First-principles data

Bi2SbTe5 (space group P-3m1) by r²SCAN+rVV10 → volume 34.2 A^3/atom